Computed values

We ran r2SCAN+rVV10 on the etch step (*O)(*Si)(*SiCl)SiCl + Cl2(g) → (*O)(*Si)SiCl2 + *SiCl2 (Cl2 breaking the Si-Si dimer bond; O inserted in one of its back bonds) on Cl/Si(100)-(2×1) with Cl-Si-Si-Cl dimers (simulation box with 1.18 nm² in-plane area) (remark: its k-points omit Γ, so the gap may be too wide) and found that its E_HOMO (slab, before reaction, vs. vacuum) is -6.27 eV and its lowest unoccupied level of the slab relative to the vacuum level before reaction is -4.56 eV.
When OH-terminated α-quartz SiO₂(0001) (9.7 geminal OH per nm²) after uptake of 0.7 HCl per nm² (periodic surface cell, 1.44 nm² in area) is calculated with r2SCAN+rVV10, the slab VBM vs. vacuum is -8.43 eV and the conduction band minimum of the slab relative to vacuum is -2.04 eV.